At the GGA-PBEsol level, C$_{4}$N$_{2}$H$_{12}$Cl (P2$_{1}$/c, monoclinic) shows a shear modulus (Hill average) of 5.31 GPa, a Young's modulus (Hill average) of 13.64 GPa, a Poisson's ratio (Hill average) of 0.285, a longitudinal speed of sound in a polycrystal of 3.725 km/s, a transverse speed of sound in a polycrystal of 2.044 km/s and an elastic Debye temperature of 332.4 K.

According to r2SCAN+D3(BJ), Cl substituting for C in 3C-SiC (F-43m) (1 in 27) (remark: doubtful) has a net spin moment of the cell of 0.407 μB and a largest spin moment on one atom of 0.005 μB.

According to LDA, the (110) surface of NbMnFeAl (F-43m) (6.2 Å film) has a work function of 4.89 eV.

Measurements on TiO2 (anatase, I41/amd) find a hole mass of 0.8 m_e. According to HSE, TiO2 (P63/mmc) (remark: doubtful) has a hole mass (harmonic mean over directions) of 1.413 m_e.

At the r²SCAN level, KHI$_{2}$(100) (I4/mcm, tetragonal) (7.9-Å-thick slab) shows an ionization potential of 6.61 eV.

At the vdW-DF2 level, TiCoNi$_{4}$Al$_{4}$(010) (Cm, monoclinic) (6.1-Å-thick slab) (remark: doubtful: it includes the strain energy of another functional's geometry) shows a surface energy of 1.34 J/m².

According to PET-OMat-S (machine-learned potential), CoB (Pnma) has a bulk modulus of 294 GPa.

At the r²SCAN level, Cl substituting for Te (site 1 of 3) in Y3GeTe2 (C2/m) (1 in 12) shows a substitution energy of 0.18 eV.

According to OFR2, a neutral vacant selenium site (VSe) (site 7 of 9) in ordered PtSe$_{1.8}$Te$_{0.2}$ (P3m1, trigonal) (45 atoms/cell) has a density of states within about 0.4 eV of the Fermi level of 0.287 states/eV per atom.

According to r2SCAN-L, YbNi$_{4}$P$_{2}$(001) (P4$_{2}$/mnm, tetragonal) (8.8-Å-thick slab) (remark: doubtful: it includes the strain energy of another functional's geometry) has a surface energy of 1.74 J/m².

According to HSE, Ag$_{2}$Cu$_{3}$ (I4/mmm, tetragonal) has a calculated band gap of 0.00 eV.

According to r2SCAN+D3(BJ), nitrogen at the oxygen position (NO) (site 1 of 3) in åkermanite-type Sr$_{2}$CuSi$_{2}$O$_{7}$ (7.14% N doping) has a net spin moment of the cell of 3 μB and a largest spin moment on one atom of 0.718 μB.

According to GGA-PBEsol, Y$_{8}$C$_{2}$Bi$_{3}$Sb (Amm2, orthorhombic) has a volume of 25.6 Å³ per atom.

According to r²SCAN, Li$_{2}$Cd$_{2}$Ag (P4/m, tetragonal) has a calculated band gap of 0.00 eV.

At the GGA-PBEsol level, a neutral aluminum-on-manganese antisite defect (Al$_{\mathrm{Mn}}$) in TaVMn$_{2}$Ir$_{2}$Al$_{2}$ (P$\bar{4}$m2, tetragonal) (32 atoms/cell) shows a density of states within about 0.4 eV of the Fermi level of 0.617 states/eV per atom.

According to r²SCAN, a neutral Sn vacancy in SnGe3 (Pmm2) (32-atom cell, Sn-rich) has a formation energy of 2.30 eV.